Within ωB97X-D3(BJ), gaseous TiCl(OMe)⁻ (doublet, anion of: chloro(methoxo)titanium) is found to have a zero point energy (ZPE) of 1.138 eV, a lowest harmonic wavenumber ν̃_min of 39 1/cm and a largest harmonic wavenumber of 3011 1/cm.

gaseous TiCl2I⁻ (triplet, anion of: dichloroiodotitanium) was studied in ωB97X-D3(BJ), where its zero point energy (ZPE) equals 0.071 eV.

Within ωB97X-D3(BJ), gaseous NbF4(NHMe)⁺ (doublet, cation of: tetrafluoro(methylamido)niobium) (remark: the ion is at best metastable) is found to have a zero point energy (ZPE) of 1.692 eV.

gaseous SiCl(NHMe)⁺ (doublet, cation of: chloro(methylamido)silicon) was studied in ωB97X-D3(BJ), where its zero point energy (ZPE) equals 1.565 eV, its lowest harmonic wavenumber ν̃_min equals 135 1/cm and its largest harmonic wavenumber equals 3572 1/cm.

Within ωB97X-D3(BJ), gaseous MnBr(CO)3 (name: bromotricarbonylmanganese) is found to have a zero point energy (ZPE) of 0.723 eV, a lowest harmonic wavenumber ν̃_min of 26 1/cm and a largest harmonic wavenumber of 2189 1/cm.

Within ωB97X-D3(BJ), gaseous TiCl2(NMe2)2⁻ (doublet, anion of: dichlorobis(dimethylamido)titanium) is found to have a zero point energy (ZPE) of 4.484 eV.

gaseous Ru(OMe)⁻ (quintet, anion of: methoxoruthenium) was studied in ωB97X-D3(BJ) (remark: a ground state's spin is unsure), where its zero point energy (ZPE) equals 1.075 eV, its lowest harmonic wavenumber ν̃_min equals 61 1/cm and its largest harmonic wavenumber equals 2948 1/cm.

Within ωB97X-D3(BJ), gaseous SiCl2(C2H4) (name: dichloro(ethylene)silicon) is found to have a zero point energy (ZPE) of 1.571 eV.